Simulation summary

At the DFT-r2SCAN level, a Zn atom (bonded to 5 O; 3.03 Å from the defect) at an O vacancy holding one H (charge -1; as H on metal; the missing O was bonded to 3 In and 1 Zn; nearest metals Zn at 1.6 Å, In at 1.9 Å, In at 2.4 Å, In at 2.4 Å and Ga at 3.5 Å) in amorphous InGaZnO$_{4}$ (remark: not checked against measurements; a learned potential made the glass; metals trap two of the electrons, and in HSE06 such forms are almost never as stable as charge +1; without the cell's charged background, about 0.2 eV higher per unit of positive charge; with the core hole its sign may differ) shows an initial-state Zn 1s binding-energy shift (relative to its element's mean in the defect-free film) of -0.20 eV and an initial-state Zn 1s binding-energy shift (relative to the same atom without the defect) of -0.08 eV.
According to DD-r²SCAN, a palladium-on-silicon substitution in zincblende Si$_{0.5}$Ge$_{0.5}$ (ordered alloy, ground-state structure in each charge state) (remark: not checked against measurements) has a lowest principal value of the elastic dipole (positive if it expands the crystal) (charge +1, Fermi level at the valence band top) of -2.5 eV, a middle principal value of the elastic dipole (positive if it expands the crystal) (charge +1, Fermi level at the valence band top) of -1.5 eV and a highest principal value of the elastic dipole (positive if it expands the crystal) (charge +1, Fermi level at the valence band top) of 6.5 eV.
According to optB88-vdW//rev-vdW-DF2, the (112) surface of Al3Ti (I4/mmm) (axes: 3.8 × 3.8 × 8.6 Å) (remark: not checked against measurements) has a work function of 4.32 eV.
According to rev-vdW-DF2, tetragonal Ni$_{12}$P$_{5}$ (remark: not checked against measurements; has imaginary modes) has a harmonic free energy of formation at 200 °C (from solid Ni and black phosphorus) of -0.491 eV/atom, a harmonic free energy of formation at 300 °C (from solid Ni and black phosphorus) of -0.494 eV/atom and a harmonic free energy of formation at 400 °C (from solid Ni and black phosphorus) of -0.498 eV/atom.
According to r²SCAN + Boltzmann transport with a constant relaxation time, Lu4PdGa12 (Im-3m) (r2SCAN structure) (remark: this method missed its lab check on Hall coefficients for a constant mean free path) has an ordinary weak-field Hall coefficient at 295 K (negative if electron-like) of 1.46 ×10⁻¹⁰ m³/C.
At the DD-PBE0 on HSE06 geometries level, a vacancy–fluorine defect pair (V$_{O}$–F$_{O}$) in sapphire (aluminum(III) oxide) (charge 0, spin 1/2, about C1 symmetry, nucleus: O with 4 Al at 1.84 to 1.98 Å, 3.79 Å from the atom with the most spin) shows an isotropic ¹⁷O hyperfine coupling a of -31.3 MHz, an axial ¹⁷O hyperfine coupling b (A∥ = a + 2b) of -2.76 MHz, a quadrupole coupling eQVzz/h of ¹⁷O of 2.44 MHz and a net spin on the atom (in its Voronoi cell) of 0.020 electrons.
According to r²SCAN on HSE06 geometries, a ruthenium interstitial in monoclinic hafnium(IV) oxide (charge +2, spin 1, about Ci symmetry, nucleus: Hf with 7 O at 2.02 to 2.29 Å, 4.73 Å from the atom with the most spin, mean of 2 alike) (remark: hardly checked against measurements for such a metal; the ground state is unsure; the isotropic part lacks core polarization) has an isotropic ¹⁷⁷Hf hyperfine coupling a of 4.26 MHz and an axial ¹⁷⁷Hf hyperfine coupling b (A∥ = a + 2b) of 0.56 MHz.
According to DFT-r2SCAN, an iridium-on-silicon substitution in alpha-quartz silicon(IV) oxide (overall spin moment 2 μB when the defect charge is -1, 1 μB when it is -2) (remark: such values missed their lab check) has an emission width at 0 K (hole capture at charge -2) of 0.55 eV.
According to HISS, N on O's site in beta-Ga2O3 (C2/m) (on the O site with 3 Ga neighbours at a mean 1.91 Å, net spin 1 μB at charge +4 and 0 μB at charge +3) (remark: it has rearranged away from the named sites; the same atoms are lower as another defect; one charge is never the lowest (negative U); the spin is unsure; the host also self-traps holes; such barriers missed their lab check, and real ones can be far lower) has a classical capture barrier from the configuration-coordinate curves (hole capture at charge +3) of 0.00 eV and a Marcus capture barrier (hole capture at charge +3) of 0.00 eV.
According to DFT-r2SCAN, P on N's site in Si2ON2 (Cmc21) has a Bader charge of the P atom (defect charge +1) of -1.52 e, a Bader charge of the P atom (defect charge 0) of -2.01 e and a Bader charge of the P atom (defect charge -2) of -1.83 e.
At the binary-encounter-Bethe (BEB) theory on Hartree-Fock orbitals with an ωB97M-V threshold level, gaseous WF(OH) (name: fluoro(hydroxo)tungsten) (remark: not checked against measurements; Hartree-Fock's electronic state may differ from DFT's; a ground state's spin is unsure) shows a peak total electron-impact ionization cross section of 7.53 Å² and an electron energy at the peak of the ionization cross section of 82 eV.
According to harmonic transition-state theory on RPBE//rev-vdW-DF2, scission of surface-bound CH$_{2}$CO into surface-bound CH$_{2}$ and CO on Ir(111) has a log10 of the forward rate constant in s⁻¹ (200 °C) of 11.3, a log10 of the forward rate constant in s⁻¹ (300 °C) of 11.8, a log10 of the forward rate constant in s⁻¹ (400 °C) of 12.1, a log10 of the backward rate constant in s⁻¹ (300 °C, per site at unit coverages) of 0.8 and a log10 of the reaction probability per collision from the gas (300 °C) of -0.1.
According to r²SCAN on r²SCAN+rVV10 geometries, a surface Cu atom (bonded to O; 2.8 Å below the adsorbate-free surface's top heavy atom) beside the adsorbed product of the step HfCl4 → HfCl3* + Cl* on bare Cu2O(111) (coverage 0.81 per nm²) (remark: another termination may be more stable; the surface is metastable, as it has a lower form; the product may have lower forms; less sure, as electrons probably drifted into a level that the hole pulls down) has a Bader charge of Cu (with the core hole, counting its charge) of 0.73 e.
At the DFT-PBEsol level, the [010] step on the (100) surface of aluminium (Fm-3m) (6-fold coordinated Al atom (neighbors within 3.41 Å) on the stepped (501) surface with 10.0 Å wide terraces and unreconstructed single-layer steps) shows an outward displacement from the bulk site (normal to the vicinal surface) of -0.14 Å and a mean change in its bond lengths from the bulk of -2.5 %.
At the optB88-vdW//rev-vdW-DF2 level, the reaction NH3* → NH2* + H* on Ru(0001) precovered with 2.9 tmm per nm² (1.02 nm² cell, tmm: trimethylenemethane) (remark: the same calculation in rev-vdW-DF2 missed its lab check on clean surfaces' barriers) shows an activation barrier from the adsorbed reactant of 1.09 eV, a reverse activation barrier from the separately adsorbed products of 1.44 eV, an energy of the transition state relative to the gas-phase reactant of 0.85 eV and an energy of the transition state less that on the clean surface, both relative to the gas of 0.75 eV.
At the r²SCAN-D4//ωB97X-D3(BJ) level, the product complex of the gas-phase ligand exchange Ru(acac)2(CO)2 + Si2H6 → RuH(acac)(CO)2 + CH3C(O)CHC(CH3)OSiH2SiH3 (singlet; acac: acetylacetonate) (remark: not checked against measurements) shows an enthalpy at 298 K relative to the separated reactants of -17.7 kJ/mol.
At the rev-vdW-DF2//r²SCAN+rVV10 level, the reaction O-H* + HfCl4 → O-HfCl3* + HCl on OH/NH-covered β-Si$_{3}$N$_{4}$(0001), with 6.0 OH nm⁻² and 6.0 NH nm⁻² (1.50 nm² periodic slab model) (remark: r2SCAN+rVV10 missed its lab check on barriers; a lower path may exist; includes a surface proton's move; the slab has a lower form) shows an activation barrier (from the adsorbed state) of 1.55 eV.
At the harmonic transition-state theory on r²SCAN+rVV10//rev-vdW-DF2 level, the reaction Mo(CH2CHCH2)Cp(CO)2* → Mo(CH2CHCH2)(CO)2* + (Cp)* on Mo(110) precovered with 4.6 H per nm² (periodic surface cell of 1.75 square nanometres) (remark: the same calculation in rev-vdW-DF2 missed its lab check on clean surfaces' barriers; a bond is so stretched that an adsorbate may be little more than its pieces; an adsorbed state may be short-lived; may be too fast, as any rise to the separated fragments isn't counted; DFT didn't follow the whole path) shows a log10 of the forward rate constant in s⁻¹ (200 °C) of -7.6, a log10 of the forward rate constant in s⁻¹ (300 °C) of -4.0 and a log10 of the forward rate constant in s⁻¹ (400 °C) of -1.4.
According to B2GP-PLYP-D3(BJ)//ωB97X-D3(BJ), Cl⁻ production by DEA to gas-phase WClBr2 with WBr2 as the neutral fragment (remark: not checked against measurements) has a thermochemical threshold energy at 0 K of 0.99 eV.
According to HSE06 on r²SCAN geometries, an O atom (bonded to 4 Zn at 1.93 to 2.01 Å) in amorphous In-Ga-Zn-O (In:Ga:Zn = 1:1:4) (defect-free quenched configuration #1) (remark: such values missed their lab check; a learned potential made the glass; the sign means little, as η is near 1) has a quadrupole coupling C_Q of ¹⁷O of -2.55 MHz.
At the DFT-r2SCAN level, O interstitial in amorphous In-Ga-Zn-O (In:Ga:Zn = 5:1:6) (at a site where it rests at charge 0 as a peroxide ion, with O bonded to Zn at 1.97 Å, Zn at 1.99 Å, and O bonded to In at 2.15 Å, In at 2.24 Å, Fermi level at the conduction band minimum, against ½O2) (remark: a learned potential made the glass; not checked against measurements, and a related check on crystals missed; one site in one model) shows a formation energy (charge 0) of 0.74 eV and a formation energy (charge -2) of 0.17 eV.
At the r²SCAN on r²SCAN+rVV10 geometries level, one NO molecule in amorphous silicon oxycarbide with 9% C and no H (modelled as Si42C10O64) (at one cell's lowest site, centred 3.09 Å from the nearest atom of the undisturbed glass, closest contact N to O 2.90 Å) (remark: not checked against measurements; the glass is a bond-switching model; the search can miss sites where the gas takes an electron or reacts) shows a solution energy (from the free gas, negative if bound) of -0.18 eV.
At the r²SCAN+rVV10 level, orthorhombic Pca2_1 Hf$_{0.5}$Zr$_{0.5}$O$_{2}$ with La and Gd on 3.12% and 3.12% of the cation sites and compensating V_O on 1.56% of the O sites (fully relaxed, single Hf$_{15}$Zr$_{15}$LaGdO$_{63}$ SQS) shows a mean Born effective charge of La of 4.24 e, a mean Born effective charge of Hf of 5.23 e, a mean Born effective charge of Zr of 5.30 e, a mean Born effective charge of Gd of 4.06 e and a mean Born effective charge of O of -2.64 e.
According to r²SCAN with half a core hole, an O atom (neighbours Ga at 1.95 Å (which has 5 O), In at 2.12 Å (6 O), In at 2.18 Å (6 O), In at 2.18 Å (6 O)) in amorphous In-Ga-Zn oxide (In:Ga:Zn = 3:1:1) (defect-free, quenched sample 3, 1 eV broadening, energy scale calibrated to ZnO's measured peak) (remark: not checked against measurements; a learned potential made the glass) has a peak cross-section of the O K-edge absorption (1st of 2 peaks) of 1.22 Mb and a peak cross-section of the O K-edge absorption (2nd of 2 peaks) of 1.13 Mb.